Computed values

Calculations on rhombohedral Cs2TeN2 [R-3m] with LDA yield an electron effective mass m* of 0.87 m_0.
With LMBJ, we obtain for rhombohedral Ca2Zn3Se5 [R3m] an electron effective mass m* of 0.28 m_0.
With PBEsol, we obtain for triclinic NaAlSnTe3Se [P1] an electron effective mass m* of 0.46 m_0.
Calculations on Ca3PbTe2Br4 [Pm] with rVV10 yield an electron effective mass m* of 0.44 m_0.
Calculations on vacancy-ordered double perovskite rubidium hexabromotellurate with rSCAN yield an electron effective mass m* of 0.41 m_0.
Calculations on rhombohedral GaSbO3 [R3m] with LMBJ yield an electron effective mass m* of 0.58 m_0.
With r2SCAN, we obtain for tetragonal K2GaH5 [P4/mmm] an electron effective mass m* of 0.41 m_0.
With r2SCAN, we obtain for orthorhombic ordered Ga0.25Al0.75As0.75Sb0.25 [Pmm2] an electron effective mass m* of 0.17 m_0.